Within r²SCAN+SOC, a Pt atom occupying an Ag lattice site (site 4 of 5) in Ag5Al7 (space group Pm) (1 out of 10) is found to have a substitution energy of -2.1 eV.
Within r²SCAN, a Cl atom occupying an O lattice site in ScGeO (space group P4/nmm) (1 out of 8) is found to have a substitution energy of 4.7 eV.
Within r²SCAN+rVV10, a Ge atom occupying a P lattice site (6-fold site) in Ca3Al2P4 (space group C2/c) (1 out of 16) is found to have a substitution energy of 2.6 eV.
A Ta atom occupying a Pb lattice site in PbO2 (space group Pnma) (1 out of 8) was studied in HSE06 (remark: doubtful: it includes the strain energy of another functional's geometry), where its substitution energy equals -7.9 eV.
A Nb atom occupying a Co lattice site in C15 TaCo2 (space group Fd-3m) (1 out of 16) was studied in OFR2 (remark: doubtful: it includes the strain energy of another functional's geometry), where its substitution energy equals 0.8 eV.
Within GGA-PBEsol, a Si atom occupying a Zn lattice site (12-fold site) in Zr3Zn3N (space group Fd-3m) (1 out of 12) is found to have a substitution energy of -0.7 eV.
Within HSE06, a W atom occupying a Ta lattice site in TaNb2AlB8 (space group P6/mmm) (1 out of 4) is found to have a substitution energy of 2.0 eV.
Within AM05, Sb substituting for Zr in rock-salt ZrN (space group Fm-3m) (1 in 16) (remark: doubtful: it includes the strain energy of another functional's geometry) is found to have a substitution energy of 7.0 eV.
A Lu atom occupying a La lattice site in LaYIrZn (space group F-43m) (1 out of 8) was studied in LDA (remark: doubtful: it includes the strain energy of another functional's geometry), where its substitution energy equals -0.6 eV.
A Bi atom occupying a Sn lattice site in Sr2Ni4SnAs3 (space group P-4m2) (1 out of 4) was studied in r²SCAN+rVV10, where its substitution energy equals 0.6 eV.
Within vdW-DF2, Pb substituting for Ag in Ag2CdSnS4 (space group Pmn21) (1 in 8) (remark: doubtful: it includes the strain energy of another functional's geometry) is found to have a substitution energy of 0.1 eV.
Within r²SCAN, an Al atom occupying a Zn lattice site (8-fold site) in Sc5CoZn4 (space group P4/mmm) (1 out of 16) is found to have a substitution energy of -0.2 eV.
Within r²SCAN+rVV10, a Zr atom occupying a Nb lattice site in CaNb2Ru3 (space group P4/mmm) (1 out of 8) is found to have a substitution energy of -0.7 eV.
Within GGA-PBEsol, a Sr atom occupying a Rb lattice site in RbF2 (space group I4/mmm) (1 out of 8) is found to have a substitution energy of -5.8 eV.
Within GGA-PBEsol, a Pd atom occupying a Pt lattice site (site 3 of 3) in La4Pt3Cu (space group Pmm2) (1 out of 12) is found to have a substitution energy of 0.7 eV.
Within r²SCAN, In substituting for Tl (site 1 of 2) in RbLaTl2I6 (space group R3) (1 in 6) is found to have a substitution energy of 0.5 eV.
A Co atom occupying a B lattice site in SrB2PtO6 (space group R-3) (1 out of 8) was studied in optB86b-vdW (remark: doubtful: it includes the strain energy of another functional's geometry), where its substitution energy equals 4.7 eV.
Within GAM, a Cl atom occupying a P lattice site in V3P (space group Pm-3n) (1 out of 8) (remark: doubtful: it includes the strain energy of another functional's geometry) is found to have a substitution energy of 5.1 eV.
A Ru atom occupying a Fe lattice site in Y2NbFeSi2 (space group P-4m2) (1 out of 4) was studied in HSE06, where its substitution energy equals -0.6 eV.
A Cl atom occupying a S lattice site (next to 3 Cd) in PbCd3S4 (space group Cm) (1 out of 16) was studied in SevenNet-l3i5 (machine-learned potential), where its substitution energy equals -0.5 eV.
A W atom occupying a Ta lattice site (site 2 of 2) in Ta4VMoC4 (space group P-1) (1 out of 12) was studied in r²SCAN, where its substitution energy equals 1.1 eV.
Within GGA-PBEsol, a Cd atom occupying a Cu lattice site (site 4 of 5) in Pt3AgCu8 (space group Pmmm) (1 out of 32) is found to have a substitution energy of 0.0 eV.
Within PET-OMat-S (machine-learned potential), a Mn atom occupying a vanadium lattice site in Ti4VGe3 (space group C2/c) (1 out of 4) is found to have a substitution energy of 0.3 eV.
Within SevenNet-l3i5+D3(BJ) (machine-learned potential), a Cl atom occupying an O lattice site in cubic inverse perovskite Ca3GeO (1 out of 8) is found to have a substitution energy of 4.0 eV.
Within HSE06, a C atom occupying a P lattice site (site 1 of 5) in InGa7P5As3 (space group Pm) (1 out of 10) is found to have a substitution energy of 3.5 eV.
A Cd atom occupying an In lattice site in La3Rh2In3 (space group P31m) (1 out of 9) was studied in BEEF-vdW (remark: doubtful: it includes the strain energy of another functional's geometry), where its substitution energy equals 0.2 eV.
Within AM05, a Si atom occupying an As lattice site in CaPd2PAs (space group I4mm) (1 out of 9) (remark: doubtful: it includes the strain energy of another functional's geometry) is found to have a substitution energy of -0.5 eV.
A Zn atom occupying an Al lattice site (site 1 of 4) in Al6As5Sb (space group Pmm2) (1 out of 12) was studied in r²SCAN+rVV10, where its substitution energy equals 1.1 eV.
A Bi atom occupying a Ti lattice site in TiS (space group P63/mmc) (1 out of 18) was studied in HSE06, where its substitution energy equals 6.3 eV.
Au substituting for Si in Mn3Si (space group Fm-3m) (1 in 8) was studied in GGA-PBEsol (remark: doubtful), where its substitution energy equals 3.6 eV.
Within LDA, a S atom occupying a Br lattice site (site 1 of 2) in Na2AgSbBr6 (space group R3) (1 out of 24) (remark: doubtful: it includes the strain energy of another functional's geometry) is found to have a substitution energy of 1.8 eV.
Within vdW-DF2, a Se atom occupying a Si lattice site (site 2 of 2) in coesite (SiO2) (1 out of 8) (remark: doubtful: it includes the strain energy of another functional's geometry) is found to have a substitution energy of 8.8 eV.